Calculated properties

Compound & Symmetry & Method & Result & measured \\
\hline
YZrAs2 & R-3m & DFT-r2SCAN & mean linear thermal expansion coefficient at 300 K within the full quasi-harmonic approximation (r2SCAN) 10.1 ppm/°C; r²SCAN fraction of the positive part of CTE(300 K) compensated by modes with γi < 0 0.00 % & - \\
SrHfO3 & Pnma & DFT-r2SCAN & mean linear thermal expansion coefficient at 300 K within the full quasi-harmonic approximation (r2SCAN) 8.1 ppm/°C; r²SCAN fraction of the positive part of CTE(300 K) compensated by modes with γi < 0 0.00 % & linear thermal expansion coefficient 11.3 10⁻⁶/K (perovskite, polycrystal, 300 to 1200 K) \\
Nb12InPbSi4C6 & P-6 & DFT-r2SCAN & mean linear thermal expansion coefficient at 300 K within the full quasi-harmonic approximation (r2SCAN) 6.8 ppm/°C; r²SCAN fraction of the positive part of CTE(300 K) compensated by modes with γi < 0 0.00 % & - \\
Be2BPN4 & I-4 & DFT-r2SCAN & mean linear thermal expansion coefficient at 300 K within the full quasi-harmonic approximation (r2SCAN) 3.1 ppm/°C; r²SCAN fraction of the positive part of CTE(300 K) compensated by modes with γi < 0 0.00 % & - \\
CaMn2P2 & P-3m1 & DFT-r2SCAN & mean linear thermal expansion coefficient at 300 K within the full quasi-harmonic approximation (r2SCAN) 12.5 ppm/°C; r²SCAN fraction of the positive part of CTE(300 K) compensated by modes with γi < 0 0.00 %; r²SCAN coefficient of thermal expansion along the direction of lowest expansion at 300 K 10.8 ppm/°C; maximum coefficient of linear thermal expansion in any direction at 300 K (r2SCAN) 14.3 ppm/°C & - \\
LaF3 & Pnma & DFT-r2SCAN & mean linear thermal expansion coefficient at 300 K within the full quasi-harmonic approximation (r2SCAN) 9.5 ppm/°C; r²SCAN fraction of the positive part of CTE(300 K) compensated by modes with γi < 0 14 % & LaF3 (hexagonal, P-3c1): linear thermal expansion coefficient 17 10⁻⁶/K \\
Ta2Nb3V2B4C4 & Immm & DFT-r2SCAN & mean linear thermal expansion coefficient at 300 K within the full quasi-harmonic approximation (r2SCAN) 5.4 ppm/°C; r²SCAN fraction of the positive part of CTE(300 K) compensated by modes with γi < 0 0.00 % & - \\